Al₅N₃PAs (Imm2, no. 44), -1% biaxial strain in the (010) plane | HSE | theoretical E_gap 0.46 eV
InBiSe₂ (R3m, no. 160), R3m order with 55% unlike pairs | HSE | theoretical E_gap 0.58 eV
bromoform (CHBr₃) (P6₃, no. 173), at 4.5 GPa | LDA | theoretical E_gap 3.12 eV
MnFe₂SiGe (Pmma, no. 51) | HSE | theoretical E_gap 0.00 eV
Sr2CaMgCl8 (Cmmm) | MN12-SX | theoretical E_gap 5.81 eV
Mn2Sn (P-62m), spins ferromagnetic | vdW-DF-cx | theoretical E_gap 0.00 eV
Rh₂Cu₂Zn (R3̄m, no. 166) | optB88-vdW | theoretical E_gap 0.00 eV
Pd₂Co₈Ni (C2/m, no. 12) | HSE | theoretical E_gap 0.00 eV
MgB₂O₄ (I4/m, no. 87) | r²SCAN | theoretical E_gap 5.58 eV
C₆H₁₂S₂ (P1̄, no. 2) | HSE06+D3(BJ) | theoretical E_gap 3.35 eV
Ag₅Pd₃Al (Imm2, no. 44), +2.4% biaxial strain in the (010) plane, other dimensions held | OFR2 | theoretical E_gap 0.00 eV
Bi₄Te₄SeS (P2/m, no. 10), -1.5% uniaxial strain along [010] | HSE06+D3 | theoretical E_gap 0.77 eV